DFT-r2SCAN predicts that K$_{2}$Cu$_{3}$ZnP$_{3}$O$_{12}$F (P2$_{1}$/m) has an electron effective mass along [010] of 33 mₑ.
r²SCAN+rVV10 predicts that InEuI$_{3}$ (Cmcm) has an electron effective mass along a of 0.32 mₑ, an electron effective mass along [010] of 0.66 mₑ and an effective mass of electrons along the crystallographic c axis of 0.85 mₑ.
r²SCAN+U gives KFe(CO3)2 (R-3) an electron effective mass in the ab plane of 5.4 mₑ.
DFT-r2SCAN gives MgSO3 (P21/c) an electron effective mass at 25° from the normal to the bc plane of 1.1 mₑ, an electron effective mass along [010] of 1.9 mₑ and an electron mass 8° off the [10−1] direction of 3.5 mₑ.
r²SCAN+rVV10 gives Ag2ThBr8 (C2/m) an electron mass 24° off the [101] direction of 1.0 mₑ and an electron mass 3° off the [10−1] direction of 35 mₑ.
DFT-r2SCAN gives Sm$_{2}$O$_{2}$S (P-3m1) an electron effective mass in the ab plane of 0.60 mₑ and an effective mass of electrons along the crystallographic c axis of 0.83 mₑ.
DFT-r2SCAN gives Li7MnN4 (P42/nmc) an electron effective mass in the ab plane of 1.4 mₑ and an effective mass of electrons along the crystallographic c axis of 48 mₑ.
DFT-r2SCAN predicts that ordered Sr$_{0.5}$Ca$_{0.5}$O$_{2}$ (C2) has an electron effective mass at 25° from the c axis of 0.57 mₑ, an electron effective mass along [010] of 3.4 mₑ and an electron effective mass at 25° from the normal to the bc plane of 5.2 mₑ.